{"formula": "Mg2ZnBeTe4", "sg": "Pc", "xc": "r2SCAN+rVV10", "m*e along the lightest axis [m_e]": 0.52, "largest principal value of the conduction-band effective mass tensor [m_e]": 0.64, "energy separation to the next conduction band at the CBM [eV]": 0.06, "minimum interband spacing to the next-higher band over near-edge electron states [eV]": 0.00, "energy of the lowest opposite-spin conduction state above the conduction band minimum [eV]": 0.00, "effective hole mass mh* along the direction of smallest mass [m_e]": 0.90}
{"formula": "wurtzite beryllium telluride", "xc": "r2SCAN meta-GGA", "m*e along the lightest axis [m_e]": 0.27, "largest principal value of the conduction-band effective mass tensor [m_e]": 1.31, "energy separation to the next conduction band at the CBM [eV]": 1.64, "minimum interband spacing to the next-higher band over near-edge electron states [eV]": 0.70, "energy of the lowest opposite-spin conduction state above the conduction band minimum [eV]": 0.00, "effective hole mass mh* along the direction of smallest mass [m_e]": 0.52}
{"formula": "SrGa2SeS3", "sg": "#70", "xc": "r2SCAN meta-GGA", "m*e along the lightest axis [m_e]": 0.43, "largest principal value of the conduction-band effective mass tensor [m_e]": 1.92, "energy separation to the next conduction band at the CBM [eV]": 0.37, "minimum interband spacing to the next-higher band over near-edge electron states [eV]": 0.28, "energy of the lowest opposite-spin conduction state above the conduction band minimum [eV]": 0.00, "effective hole mass mh* along the direction of smallest mass [m_e]": 0.58}
{"formula": "MgBe4Se2S3", "sg": "Imm2", "xc": "r2SCAN+rVV10", "m*e along the lightest axis [m_e]": 0.34, "largest principal value of the conduction-band effective mass tensor [m_e]": 0.59, "energy separation to the next conduction band at the CBM [eV]": 1.02, "minimum interband spacing to the next-higher band over near-edge electron states [eV]": 0.48, "energy of the lowest opposite-spin conduction state above the conduction band minimum [eV]": 0.00, "effective hole mass mh* along the direction of smallest mass [m_e]": 0.22}
{"formula": "Ca3PbCdS5", "sg": "#8", "xc": "r2SCAN meta-GGA", "m*e along the lightest axis [m_e]": 1.21, "largest principal value of the conduction-band effective mass tensor [m_e]": 2.29, "energy separation to the next conduction band at the CBM [eV]": 1.54, "minimum interband spacing to the next-higher band over near-edge electron states [eV]": 0.69, "energy of the lowest opposite-spin conduction state above the conduction band minimum [eV]": 0.00, "effective hole mass mh* along the direction of smallest mass [m_e]": 0.13}
{"formula": "PbMg4Zn14Sn3Te2O32", "sg": "C2", "xc": "a calculation of effective masses (r2SCAN on HSE06's structure, without spin-orbit coupling)", "m*e along the lightest axis [m_e]": 0.28, "largest principal value of the conduction-band effective mass tensor [m_e]": 0.30, "conduction-band density of states effective mass [m_e]": 0.29, "energy separation to the next conduction band at the CBM [eV]": 1.83, "minimum interband spacing to the next-higher band over near-edge electron states [eV]": 1.71, "energy of the lowest opposite-spin conduction state above the conduction band minimum [eV]": 0.00}
{"formula": "CaMg2AsP", "sg": "#13", "xc": "r2SCAN meta-GGA", "m*e along the lightest axis [m_e]": 0.30, "largest principal value of the conduction-band effective mass tensor [m_e]": 2.22, "energy separation to the next conduction band at the CBM [eV]": 1.00, "minimum interband spacing to the next-higher band over near-edge electron states [eV]": 0.00, "energy of the lowest opposite-spin conduction state above the conduction band minimum [eV]": 0.00, "effective hole mass mh* along the direction of smallest mass [m_e]": 0.22}